Calculated properties

InGaZnO4 with an amorphous structure, O atom (bonded to 1 In and 3 Zn at 1.92 to 2.24 Å), melt-quench model no. 1, without defects
functional: r²SCAN with semicore states
remark: such values missed their lab check; a learned potential made the glass
¹⁷O C_Q: -1.72 MHz